Computed values

Task: estimate the HSE06 result for an O vacancy with added H near the interface of orthorhombic Hf0.5Zr0.5O2(100) on amorphous Al2O3 (0.0 Å into the amorphous Al2O3 from interface 1) (remark: one site in one model; a metastable level; the passivant doesn't stay bonded at the defect; its depth differs with its charge; this method missed its lab check).
Answer: transition level above valence band of orthorhombic Hf0.5Zr0.5O2 (+3/+2) 4.65 eV and transition level above valence band of orthorhombic Hf0.5Zr0.5O2 (+2/+1) 1.92 eV